At the derived from perturbation theory for the dielectric response (r2SCAN) level, monoclinic mercury molybdenum oxide (Hg$_{3}$MoO$_{4}$) (P2/c, #13) shows a birefringence in the layer plane of 1.06.

According to derived from perturbation theory for the dielectric response (r2SCAN), monoclinic mercury molybdenum oxide (Hg$_{4}$MoO$_{5}$) (P2/c, #13) has a birefringence in the layer plane of 0.808.